Computed values

Compound  Symmetry  System  Functional  Remark  Result
PbPtSe4  -  sheet  DFT (PBE)  -  ionization potential (IP) 5.3 eV
Cs2Au2Br3Cl3  Fmm2, #42  biaxially strained by -2.4% in the (100) plane  DFT (PBE)  doubtful  E_strain 3.196 meV per atom